α-quartz SiO2, substitutional N impurity at the O site, in the q = -1 charge state by r²SCAN (remark: such values missed their lab check; the frozen core may make Si's shifts 10 to 20% too large) => initial-state Si 2p core-level binding-energy shift relative to the perfect crystal, averaged over 2 atoms 1.6 Å from the defect center -2.20 eV, initial-state Si 2p BE shift vs. pristine bulk (one atom at 3.4 Å from the defect center, lower-valued of 2 distinct environments there) -0.93 eV, initial-state Si 2p core-level binding energy shift relative to the pristine crystal for an atom 3.4 Å from the defect center (higher value of 2 inequivalent site types at that distance) -0.74 eV, initial-state Si 2p BE shift vs. pristine bulk (one atom, 3.5 Å from defect center) -0.92 eV
diamond cubic Si [Fd-3m], Sb on Si's site next to interstitial N, charge +2 by r²SCAN (remark: such values missed their lab check; one k-point can split like atoms by about 0.3 eV; the frozen core may make Si's shifts 10 to 20% too large) => initial-state Si 2p BE shift vs. pristine bulk (one atom, 3.7 Å from defect center) 1.21 eV, initial-state Si 2p BE shift vs. pristine bulk (one atom, 4.1 Å from defect center) 0.98 eV, initial-state Si 2p core-level binding-energy shift relative to the perfect crystal, averaged over 2 atoms 4.5 Å from the defect center 0.41 eV, initial-state Si 2p core-level binding-energy shift relative to the perfect crystal, averaged over 2 atoms 4.8 Å from the defect center 0.34 eV, initial-state Si 2p BE shift vs. pristine bulk (one atom, 5.4 Å from defect center) 0.72 eV
beta-Si3N4, pair made of a substitutional O impurity at the N site and O in an interstitial position, charge state -3, at the N site coordinated by 3 Si at 1.73–1.74 Å by r²SCAN (remark: such values missed their lab check; the frozen core may make Si's shifts 10 to 20% too large) => initial-state Si 2p BE shift vs. pristine bulk (one atom, 1.3 Å from defect center) -2.14 eV, initial-state Si 2p BE shift vs. pristine bulk (one atom, 1.4 Å from defect center) -1.80 eV, initial-state Si 2p BE shift vs. pristine bulk (one atom, 2.2 Å from defect center) -2.72 eV, initial-state Si 2p BE shift vs. pristine bulk (one atom, 2.9 Å from defect center) -1.38 eV, initial-state Si 2p BE shift vs. pristine bulk (one atom, 3.7 Å from defect center) -1.54 eV
4H-SiC, pair made of a C self-interstitial and N in an interstitial position, 4H polytype, -1 charge state, C site with 4 Si neighbors at 1.89 Å by r²SCAN (remark: such values missed their lab check; the frozen core may make Si's shifts 10 to 20% too large) => initial-state Si 2p BE shift vs. pristine bulk (one atom, 1.3 Å from defect center) -1.30 eV, initial-state Si 2p BE shift vs. pristine bulk (one atom, 2.3 Å from defect center) -0.78 eV, initial-state Si 2p BE shift vs. pristine bulk (one atom, 2.5 Å from defect center) -0.80 eV, initial-state Si 2p BE shift vs. pristine bulk (one atom, 2.8 Å from defect center) -0.63 eV, initial-state Si 2p BE shift vs. pristine bulk (one atom, 3.0 Å from defect center) -0.67 eV, initial-state Si 2p BE shift vs. pristine bulk (one atom, 3.1 Å from defect center) -0.04 eV